r2SCAN predicts that RhCuAs(100) surface (Pnma, No. 62) has a surface energy γ of 0.91 J m⁻².

r2SCAN predicts that LiTa2B6(20-21) surface (P6/mmm, No. 191) has a surface energy γ of 2.90 J m⁻².

r2SCAN+rVV10 gives Cd3TeSe2 (P3m1, No. 156) a volume of 30.4 Å3/atom.

r2SCAN gives BaSiH4 (Pnma, No. 62) a net magnetization of 0.00 Bohr magnetons per atom.